DFT results

Crystal, System, Functional, Remark, "Lowest segregation energy, referenced to a substitutional site in bulk MoSi₂ (negative values favour segregation) [eV]"
As on the Si site at the (112)[1-10] symmetric tilt grain boundary in C11b MoSi₂, 0.82 nm² per solute atom, DFT-r2SCAN, not checked against measurements; the solute relaxes over 1 Å off that site, -0.67